First-principles data

Ti4Sn2CP (space group P-3m1), 1 + 1 superlattice | DFT-PBEsol | volume 15.9 Å³/atom
tetragonal MoRh (space group P4/mmm) | DFT-PBEsol | volume 14.3 Å³/atom
trigonal Au4In4SnBi (space group P3m1), 2 + 2 superlattice | DFT-r2SCAN | volume 24.9 Å³/atom
tetragonal Cr4AsP (space group P4/nmm), 2 + 2 superlattice | DFT-PBEsol (remark: not the ground state) | volume 13.9 Å³/atom
tetragonal TaTiCo2 (space group P4/mmm), 1 + 1 superlattice | DFT-PBEsol | volume 13.3 Å³/atom
monoclinic ZrTiGe2O8 (space group P2/c), 2 + 2 superlattice | DFT-PBEsol | volume 11.1 Å³/atom
orthorhombic CoAlGe (space group Pnma) | BEEF-vdW | volume 14.7 Å³/atom
tetragonal MnCu4ZnIn2 (space group P4/mmm) | MACE-MPA-0 (machine-learned potential) (remark: doubtful: it relaxed to a cell whose proportions differ from the given one's by over 8%) | volume 15.1 Å³/atom